Compound, System, Functional, Remark, Energy change on ligand uptake [eV]
"amorphous-phase Al₂O₃, θ(F) = 7.2 nm⁻²", "reaction Al* + CO(g) → Al(CO)* at a top Al atom (originally bonded to 2 O and 2 F), 1.11 nm² slab cell", HSE06-D3(BJ)//r²SCAN+rVV10, "not checked against measurements; a state may be metastable; one patch of a glass that a learned potential made; the surface is metastable, as it has a lower form", -0.21
amorphous AlF3, "reaction Al(CH3)* + F* + CH4(g) → Al(CH3)2* + HF(g) at a top Al atom (originally bonded to 5 F), 1.39 nm² cell", r²SCAN+rVV10, not checked against measurements; a state may be metastable; one site of one small amorphous model, 3.05
chlorinated monoclinic HfO₂(1̄11) surface at a Cl coverage of 9.2 nm⁻², "reaction Hf* + THF(g) → Hf(THF)* at a top Hf atom (originally bonded to 4 O and 3 Cl), 1.31 nm² slab cell", rev-vdW-DF2//r²SCAN+rVV10, not checked against measurements; includes the strain of a crowded layer; may include a rearrangement of the surface, -1.66